According to BEEF-vdW on rev-vdW-DF2 geometries, an ordered monolayer of the phosphonic acid C4H11O3P (R-PO(OH)2 → RPO3H* + ½ H2, R = butyl) on bare Cu(111) (4.55 molecules per nm², 1 per cell) (remark: this kind of calculation missed its lab check; such changes were mostly too negative) has a work function shift ΔΦ on coating of -0.99 eV. According to BEEF-vdW on rev-vdW-DF2 geometries, an ordered monolayer of the carboxylic acid C12H24O3 (R-COOH → RCOO* + ½ H2, R = 11-hydroxyundecyl) on adsorbate-free W(110) surface (4.04 molecules per nm², 2 per cell) (remark: this kind of calculation missed its lab check; such changes were mostly too negative) has a work function shift ΔΦ on coating of -2.28 eV. At the optB88-vdW on rev-vdW-DF2 geometries level, an ordered monolayer of the thiol C12H26S (R-SH → RS* + H*, R = dodecyl, H* on a surface anion) on pristine α-Al2O3(0001) (2.56 molecules per nm², 1 per cell) (remark: this kind of calculation missed its lab check; such changes were mostly too negative) shows a Φ_coated − Φ_uncoated (step in E_vac at zero band bending) of 1.00 eV. According to BEEF-vdW on rev-vdW-DF2 geometries, an ordered monolayer of the thiol C6H5F9S (R-SH → RS* + H*, R = 1H,1H,2H,2H-perfluorohexyl, H* on a surface anion) on bare Cu2O(111) (1.61 molecules per nm², 1 per cell) (remark: this kind of calculation missed its lab check; such changes were mostly too negative; a non-stoichiometric surface may be more stable; includes a rearrangement of the surface) has a Φ_coated − Φ_uncoated (step in E_vac at zero band bending) of -1.01 eV. At the optB88-vdW on rev-vdW-DF2 geometries level, an ordered monolayer of the sulfonic acid C8H18O3S (R-SO3H → RSO3* + H*, R = octyl, H* on a surface anion) on clean monoclinic HfO2(-111) (2.29 molecules per nm², 1 per cell) (remark: this kind of calculation missed its lab check; such changes were mostly too negative) shows a Φ_coated − Φ_uncoated (step in E_vac at zero band bending) of -1.35 eV. According to r2SCAN+rVV10 on rev-vdW-DF2 geometries, an ordered monolayer of the silanetriol C12H12O3Si (O-H* + R-Si(OH)3 → O-Si(OH)2R* + H2O, R = biphenyl-4-yl) on (101) face of α-cristobalite (SiO2) bearing 4.9 single silanol groups per square nanometre (4.9 molecules per nm², 2 per cell) (remark: this kind of calculation missed its lab check; such changes were mostly too negative; the silanes aren't cross-linked; includes a rearrangement of the surface) has a Φ_coated − Φ_uncoated (step in E_vac at zero band bending) of -0.69 eV. At the r2SCAN+rVV10 on rev-vdW-DF2 geometries level, an ordered monolayer of the carboxylic acid C5H10O2 (R-COOH → RCOO* + ½ H2, R = butyl) on adsorbate-free Mo(110) surface (4.09 molecules per nm², 2 per cell) (remark: this kind of calculation missed its lab check; such changes were mostly too negative; a carboxylate has bent over, and binds through its carbon too) shows a work function shift ΔΦ on coating of -0.84 eV. According to optB88-vdW on rev-vdW-DF2 geometries, an ordered monolayer of the alkene C10H20 (Si-H* + R-CH=CH2 → Si-CH2CH2R*, R = octyl) on H-terminated Si(111) (one H per surface Si atom) (5.21 molecules per nm², 2 per cell) (remark: this kind of calculation missed its lab check; such changes were mostly too negative) has a Φ_coated − Φ_uncoated (step in E_vac at zero band bending) of -0.89 eV.